With r2SCAN meta-GGA, we obtain for ScRhPtSn (space group I-4m2, tetragonal) (remark: metallic, and in good metals electrons carry most of the heat) an electronic thermal conductivity LσT at 300 K (Wiedemann–Franz) of 19 W/mK, a ratio of bulk modulus to shear modulus of 2.57, a P-wave velocity VP of 4.74 km/s, a shear-wave speed cs of 2.40 km/s, an average sound speed v_avg of 2.69 km/s, a characteristic Debye temperature Θ of 312 K and a glass limit of κ_lat of 0.81 W/mK. With r2SCAN meta-GGA, we obtain for RhAu2Zn4 (space group I4/mmm) (remark: metallic, and in good metals electrons carry most of the heat) an electronic thermal conductivity LσT at 300 K (Wiedemann–Franz) of 38 W/mK, a ratio of bulk modulus to shear modulus of 5.49, a P-wave velocity VP of 3.65 km/s, a shear-wave speed cs of 1.40 km/s, an average sound speed v_avg of 1.58 km/s, a characteristic Debye temperature Θ of 187 K and a glass limit of κ_lat of 0.56 W/mK. Calculations on L21 ScNi2Al with r2SCAN meta-GGA (remark: metallic, and in good metals electrons carry most of the heat) yield an electronic thermal conductivity LσT at 300 K (Wiedemann–Franz) of 55 W/mK, a ratio of bulk modulus to shear modulus of 2.17, a P-wave velocity VP of 6.35 km/s, a shear-wave speed cs of 3.39 km/s, an average sound speed v_avg of 3.79 km/s, a characteristic Debye temperature Θ of 473 K and a glass limit of κ_lat of 1.3 W/mK. Calculations on BaPtGa3 (space group I4mm, tetragonal) with r2SCAN meta-GGA (remark: metallic, and in good metals electrons carry most of the heat) yield an electronic thermal conductivity LσT at 300 K (Wiedemann–Franz) of 29 W/mK, a ratio of bulk modulus to shear modulus of 2.21, a P-wave velocity VP of 3.72 km/s, a shear-wave speed cs of 1.97 km/s, an average sound speed v_avg of 2.21 km/s, a characteristic Debye temperature Θ of 235 K and a glass limit of κ_lat of 0.55 W/mK. With r2SCAN meta-GGA, we obtain for V3MoRu2 (space group P4/mmm, tetragonal) (remark: metallic, and in good metals electrons carry most of the heat) an electronic thermal conductivity LσT at 300 K (Wiedemann–Franz) of 14 W/mK, a ratio of bulk modulus to shear modulus of 2.31, a P-wave velocity VP of 6.63 km/s, a shear-wave speed cs of 3.47 km/s, an average sound speed v_avg of 3.89 km/s, a characteristic Debye temperature Θ of 484 K and a glass limit of κ_lat of 1.3 W/mK. With r2SCAN meta-GGA, we obtain for MgRh2Al (space group P4/mmm, tetragonal) (remark: metallic, and in good metals electrons carry most of the heat) an electronic thermal conductivity LσT at 300 K (Wiedemann–Franz) of 240 W/mK, a ratio of bulk modulus to shear modulus of 1.73, a P-wave velocity VP of 6.28 km/s, a shear-wave speed cs of 3.59 km/s, an average sound speed v_avg of 3.99 km/s, a characteristic Debye temperature Θ of 495 K and a glass limit of κ_lat of 1.3 W/mK. Calculations on ZrIn3 (space group I4/mmm, tetragonal) with r2SCAN meta-GGA (remark: metallic, and in good metals electrons carry most of the heat) yield an electronic thermal conductivity LσT at 300 K (Wiedemann–Franz) of 52 W/mK, a ratio of bulk modulus to shear modulus of 1.58, a P-wave velocity VP of 4.42 km/s, a shear-wave speed cs of 2.59 km/s, an average sound speed v_avg of 2.87 km/s, a characteristic Debye temperature Θ of 303 K and a glass limit of κ_lat of 0.67 W/mK. With r2SCAN meta-GGA, we obtain for MgNbPt2 (space group P4/mmm, tetragonal) (remark: metallic, and in good metals electrons carry most of the heat) an electronic thermal conductivity LσT at 300 K (Wiedemann–Franz) of 74 W/mK, a ratio of bulk modulus to shear modulus of 1.82, a P-wave velocity VP of 4.79 km/s, a shear-wave speed cs of 2.70 km/s, an average sound speed v_avg of 3.00 km/s, a characteristic Debye temperature Θ of 356 K and a glass limit of κ_lat of 0.90 W/mK. With r2SCAN meta-GGA, we obtain for Hf4PdCu (space group P4/mmm, tetragonal) (remark: metallic, and in good metals electrons carry most of the heat) an electronic thermal conductivity LσT at 300 K (Wiedemann–Franz) of 23 W/mK, a ratio of bulk modulus to shear modulus of 2.64, a P-wave velocity VP of 3.96 km/s, a shear-wave speed cs of 1.99 km/s, an average sound speed v_avg of 2.23 km/s, a characteristic Debye temperature Θ of 249 K and a glass limit of κ_lat of 0.62 W/mK. Calculations on V4CN (space group C2/m, monoclinic) with r2SCAN meta-GGA (remark: metallic, and in good metals electrons carry most of the heat) yield an electronic thermal conductivity LσT at 300 K (Wiedemann–Franz) of 37 W/mK, a ratio of bulk modulus to shear modulus of 1.84, a P-wave velocity VP of 8.40 km/s, a shear-wave speed cs of 4.72 km/s, an average sound speed v_avg of 5.25 km/s, a characteristic Debye temperature Θ of 712 K and a glass limit of κ_lat of 2.1 W/mK. With r2SCAN meta-GGA, we obtain for Mg2Ni3Si (space group R-3m, rhombohedral) (remark: metallic, and in good metals electrons carry most of the heat) an electronic thermal conductivity LσT at 300 K (Wiedemann–Franz) of 55 W/mK, a ratio of bulk modulus to shear modulus of 1.69, a P-wave velocity VP of 6.80 km/s, a shear-wave speed cs of 3.91 km/s, an average sound speed v_avg of 4.35 km/s, a characteristic Debye temperature Θ of 551 K and a glass limit of κ_lat of 1.5 W/mK. With r2SCAN meta-GGA, we obtain for TaPdZn2 (space group P4/mmm, tetragonal) (remark: metallic, and in good metals electrons carry most of the heat) an electronic thermal conductivity LσT at 300 K (Wiedemann–Franz) of 50 W/mK, a ratio of bulk modulus to shear modulus of 2.99, a P-wave velocity VP of 4.52 km/s, a shear-wave speed cs of 2.17 km/s, an average sound speed v_avg of 2.44 km/s, a characteristic Debye temperature Θ of 296 K and a glass limit of κ_lat of 0.82 W/mK.